Computed values

[HSE06] C [Fd-3m], Mg on C's site next to N on C's site, charge +1, spin 1, about C3v symmetry, nucleus: C with 4 C at 1.52 to 1.55 Å, 2.32 Å from the atom with the most spin, mean of 6 alike: principal ¹³C hyperfine coupling constant of smallest magnitude = 9.37 MHz, ¹³C hyperfine tensor eigenvalue with the second-largest absolute value = 9.51 MHz, A(¹³C) principal value (largest in magnitude) = 17.1 MHz, core-polarization contribution to the ¹³C isotropic hyperfine coupling constant = -2.43 MHz
[HSE06] beta-SiC, (Al(Si) + B(Si)) complex, 3C polytype, charge -1, spin 1/2, about Cs symmetry, nucleus: C with 3 Si at 1.85 to 1.87 Å and 1 Al at 1.98 Å, 3.39 Å from the atom with the most spin: principal ¹³C hyperfine coupling constant of smallest magnitude = 1.06 MHz, ¹³C hyperfine tensor eigenvalue with the second-largest absolute value = 1.11 MHz, A(¹³C) principal value (largest in magnitude) = 11.7 MHz, core-polarization contribution to the ¹³C isotropic hyperfine coupling constant = -3.73 MHz